Calculated properties

We ran derived from the RPA on formation and cohesion (on PBEsol's orbitals) on AgCu3S5 (R3m, #160) and found that its random-phase approximation (RPA) formation energy E_f normalized per S atom is -0.22 eV.